compound	system	method	remark	dTS(C-O), breaking bond [Å]	imaginary frequency of the transition state (magnitude, rigid slab) [1/cm]	q_ads(TS), net Bader charge [e]	zero-point energy contribution to the forward activation barrier [eV]
CH₃OH* → CH₃* + OH* over Mo(110) precovered with acetylacetonate at 2.3 nm⁻²	1.75 nm² cell, acac: acetylacetonate	rev-vdW-DF2	the layer has a lower arrangement that the search missed; the barrier may be too low, as DFT didn't follow the whole path	2.14	362	-0.40	-0.17
dissociation of adsorbed CHC(CF₃)(O)O into adsorbed CHC(CF₃)O and O on Ir(100)	-	rev-vdW-DF2	the barrier may be too low, as DFT didn't follow the whole path	2.04	148	-1.12	-0.03
splitting of surface-bound HCHO into surface-bound CH₂ and one O adatom on Ru(0001) with C6H5C2H5 preadsorbed at an areal density of 1.3 nm⁻²	1.59 nm² cell, PhEt: ethylbenzene	rev-vdW-DF2	-	1.94	490	-0.90	0.00
dissociation of adsorbed COOH into adsorbed CO and OH on Si/Ti-terminated C54-TiSi₂(131) (axis setting a < b < c)	-	rev-vdW-DF2	-	1.90	264	-1.44	-0.08